DFT results

Si(100)-(2×1), with one OH and one H on each dimer, and every OH on the same side of the row, recoil ejection of Si(OH) from the surface, kick along the outward normal to the group Si(OH) as a whole, which has 3 Si-Si bonds to the surface and whose Si lies 2.04 Å below the highest atom, 1.18 nm² cell at 0 K by r2SCAN → mean length of its Si-Si bonds to the surface (before the kick) 2.38 Å, Si-O bond length within the group (before the kick) 1.67 Å, O-H bond length within the group (before the kick) 0.96 Å, total Bader charge of the group (before the kick) 0.08 e